{"compound": "Mo(NtBu)2(NMe2)2 adsorbed on amorphous SiO2 with 4.1 F per nm²", "system": "adsorbed as the whole molecule, 0.69 per square nanometre", "method": "r²SCAN+rVV10", "remark": "one small patch, and a learned potential made the glass; the surface is metastable, as it has a lower form", "distortion energy of the surface on adsorption [eV]": 2.02, "adsorbate preparation energy [eV]": 0.75, "interaction energy of the deformed adsorbate and surface [eV]": -3.71, "nonlocal dispersion contribution to the adsorption energy [eV]": -0.75}
{"compound": "AlMe3 adsorbed on hydroxylated α-Al2O3(0001), with 5.1 terminal OH and 5.1 bridging OH per nm²", "system": "adsorbed as the whole molecule, 0.73 per square nanometre", "method": "r²SCAN+rVV10", "distortion energy of the surface on adsorption [eV]": 0.42, "adsorbate preparation energy [eV]": 0.33, "interaction energy of the deformed adsorbate and surface [eV]": -2.22, "nonlocal dispersion contribution to the adsorption energy [eV]": -0.36}
{"compound": "N2 on hydroxyl-covered monoclinic HfO2 (-111) with μ1-OH, bridging OH and H2O densities of 2.3, 2.3 and 2.3 nm⁻², respectively", "system": "adsorbed as the whole molecule, 0.76 per square nanometre", "method": "r²SCAN+rVV10", "distortion energy of the surface on adsorption [eV]": 0.04, "adsorbate preparation energy [eV]": 0.00, "interaction energy of the deformed adsorbate and surface [eV]": -0.34, "nonlocal dispersion contribution to the adsorption energy [eV]": -0.14, "ΔZPE of adsorption [eV]": 0.04, "top harmonic vibrational wavenumber of the adsorbate [cm^-1]": 2426}
{"compound": "HfCl4 adsorbed on Si(111), with one OH on each top Si atom", "system": "coverage 0.87 per nm², intact", "method": "r²SCAN+rVV10", "remark": "an idealized termination", "distortion energy of the surface on adsorption [eV]": 1.42, "adsorbate preparation energy [eV]": 1.56, "interaction energy of the deformed adsorbate and surface [eV]": -4.12, "nonlocal dispersion contribution to the adsorption energy [eV]": -0.50, "ΔZPE of adsorption [eV]": 0.02, "top harmonic vibrational wavenumber of the adsorbate [cm^-1]": 372}
{"compound": "EtOH adsorbed on β-Si3N4(0001) with 6.0 F and 6.0 NH per nm²", "system": "adsorbed as the whole molecule, 0.67 per square nanometre", "method": "r²SCAN+rVV10", "distortion energy of the surface on adsorption [eV]": 0.06, "adsorbate preparation energy [eV]": 0.01, "interaction energy of the deformed adsorbate and surface [eV]": -0.65, "nonlocal dispersion contribution to the adsorption energy [eV]": -0.21}
{"compound": "benzene adsorbed on Ir(111), with a quarter layer of O in fcc hollows (2×2)", "system": "adsorbed as the whole molecule, 0.98 per square nanometre", "method": "r²SCAN+rVV10", "remark": "a bond of the surface opens", "distortion energy of the surface on adsorption [eV]": 2.44, "adsorbate preparation energy [eV]": 3.28, "interaction energy of the deformed adsorbate and surface [eV]": -7.49, "nonlocal dispersion contribution to the adsorption energy [eV]": -0.78}
{"compound": "trimethylgallium adsorbed on an adsorbate-free W(110) surface", "system": "adsorbed as the whole molecule, 0.88 per square nanometre", "method": "r²SCAN+rVV10", "remark": "at best metastable, as a reacted form is lower in r2SCAN+rVV10", "distortion energy of the surface on adsorption [eV]": 0.31, "adsorbate preparation energy [eV]": 1.38, "interaction energy of the deformed adsorbate and surface [eV]": -3.73, "nonlocal dispersion contribution to the adsorption energy [eV]": -0.59}
{"compound": "3-hexyne adsorbed on diamond(100)-(2×1), with one H on each dimer atom", "system": "adsorbed as the whole molecule, 0.99 per square nanometre", "method": "r²SCAN+rVV10", "distortion energy of the surface on adsorption [eV]": 0.00, "adsorbate preparation energy [eV]": 0.00, "interaction energy of the deformed adsorbate and surface [eV]": -0.51, "nonlocal dispersion contribution to the adsorption energy [eV]": -0.38}
{"compound": "HCl on hydroxyl-covered monoclinic ZrO2 (-111) with μ1-OH, bridging OH and H2O densities of 2.3, 2.3 and 2.3 nm⁻², respectively", "system": "adsorbed as the whole molecule, 0.75 per square nanometre", "method": "r²SCAN+rVV10", "remark": "at best metastable, as a reacted form is lower in r2SCAN+rVV10", "distortion energy of the surface on adsorption [eV]": 0.20, "adsorbate preparation energy [eV]": 0.06, "interaction energy of the deformed adsorbate and surface [eV]": -0.72, "nonlocal dispersion contribution to the adsorption energy [eV]": -0.14, "ΔZPE of adsorption [eV]": 0.05, "top harmonic vibrational wavenumber of the adsorbate [cm^-1]": 2107}
{"compound": "CO2 on the bare TiN(100) surface", "system": "adsorbed as the whole molecule, 0.86 per square nanometre", "method": "r²SCAN+rVV10", "distortion energy of the surface on adsorption [eV]": 0.69, "adsorbate preparation energy [eV]": 2.67, "interaction energy of the deformed adsorbate and surface [eV]": -4.49, "nonlocal dispersion contribution to the adsorption energy [eV]": -0.23, "ΔZPE of adsorption [eV]": 0.04, "top harmonic vibrational wavenumber of the adsorbate [cm^-1]": 1535}
{"compound": "Ta(110) with adsorbed W(CO)6 and no other surface species or termination layer", "system": "adsorbed as the whole molecule, 0.81 per square nanometre", "method": "r²SCAN+rVV10", "remark": "at best metastable, as a reacted form is lower in r2SCAN+rVV10", "distortion energy of the surface on adsorption [eV]": 0.32, "adsorbate preparation energy [eV]": 9.72, "interaction energy of the deformed adsorbate and surface [eV]": -18.75, "nonlocal dispersion contribution to the adsorption energy [eV]": -1.08}
{"compound": "GeCl4 adsorbed on the hydroxylated anatase TiO2 (001) surface (4.7 terminal OH nm⁻²)", "system": "adsorbed as the whole molecule, 0.78 per square nanometre", "method": "r²SCAN+rVV10", "remark": "the real surface's reconstruction is left out", "distortion energy of the surface on adsorption [eV]": 0.01, "adsorbate preparation energy [eV]": 0.00, "interaction energy of the deformed adsorbate and surface [eV]": -0.51, "nonlocal dispersion contribution to the adsorption energy [eV]": -0.32, "ΔZPE of adsorption [eV]": 0.01, "top harmonic vibrational wavenumber of the adsorbate [cm^-1]": 454}
{"compound": "acetone adsorbed on Mo(110), with half a layer of O in threefold hollows (2×1)", "system": "adsorbed as the whole molecule, 0.89 per square nanometre", "method": "r²SCAN+rVV10", "distortion energy of the surface on adsorption [eV]": 0.11, "adsorbate preparation energy [eV]": 0.14, "interaction energy of the deformed adsorbate and surface [eV]": -1.58, "nonlocal dispersion contribution to the adsorption energy [eV]": -0.38}
{"compound": "Cl2 on the 2×1 reconstructed Ge(100) surface terminated by one Cl per dimer atom", "system": "adsorbed as the whole molecule, 0.78 per square nanometre", "method": "r²SCAN+rVV10", "remark": "at best metastable, as a reacted form is lower in r2SCAN+rVV10", "distortion energy of the surface on adsorption [eV]": 0.01, "adsorbate preparation energy [eV]": 0.00, "interaction energy of the deformed adsorbate and surface [eV]": -0.20, "nonlocal dispersion contribution to the adsorption energy [eV]": -0.12, "ΔZPE of adsorption [eV]": 0.01, "top harmonic vibrational wavenumber of the adsorbate [cm^-1]": 532}
{"compound": "CF4 on the bare RuAl(110) surface", "system": "adsorbed as the whole molecule, 1.00 per square nanometre", "method": "r²SCAN+rVV10", "distortion energy of the surface on adsorption [eV]": 0.00, "adsorbate preparation energy [eV]": 0.00, "interaction energy of the deformed adsorbate and surface [eV]": -0.23, "nonlocal dispersion contribution to the adsorption energy [eV]": -0.17, "ΔZPE of adsorption [eV]": 0.01, "top harmonic vibrational wavenumber of the adsorbate [cm^-1]": 1244}
{"compound": "NH3 adsorbed on fluorinated hexagonal La2O3(0001), with 15.0 F per nm²", "system": "adsorbed as the whole molecule, 0.83 per square nanometre", "method": "r²SCAN+rVV10", "remark": "one of several forms of this termination; the surface is metastable, as it has a lower form", "distortion energy of the surface on adsorption [eV]": 0.07, "adsorbate preparation energy [eV]": 0.00, "interaction energy of the deformed adsorbate and surface [eV]": -1.00, "nonlocal dispersion contribution to the adsorption energy [eV]": -0.10, "ΔZPE of adsorption [eV]": 0.08, "top harmonic vibrational wavenumber of the adsorbate [cm^-1]": 3591}